Simulation summary

r²SCAN gives PbBeSi2O6 [C2/c] a distance to the next valence band of 0.00 eV.